compound, case, functional, remark, "highest occupied level relative to that of the polar Pca2_1 film, aligned at the anions [eV]", "conduction-band-minimum shift from the polar Pca21 film's value, anion-aligned [eV]"
HfO2 (Pca2₁), "clamped to the polar phase's (011) plane at 0% biaxial strain, in its own lowest orientation", HSE06 on r²SCAN+rVV10 geometries, not checked against measurements, 0.00, 0.00
Pca2₁ HfO2 with 6.25% Ti on the cation sites, "clamped to the polar phase's (001) plane at -3% biaxial strain, in its own lowest orientation, one quasi-random Hf30Ti2O64 cell", HSE06 on r²SCAN+rVV10 geometries, not checked against measurements, -0.10, -0.11
monoclinic P21/c Hf0.5Zr0.5O2 with 6.25% cation-site Sc doping and 1.56% of O sites vacant for charge compensation, "clamped to the polar phase's (001) plane at -2% biaxial strain, in its own lowest orientation, one quasi-random Hf15Zr15Sc2O63 cell", HSE06 on r²SCAN+rVV10 geometries, not checked against measurements, -0.15, 0.00
antipolar Pbca-HfO2 with 6.25% of the host cations replaced by silicon, "clamped to the polar phase's (111) plane at -2% biaxial strain, in its own lowest orientation, one quasi-random Hf30Si2O64 cell", HSE06 on r²SCAN+rVV10 geometries, not checked against measurements, 0.19, -0.32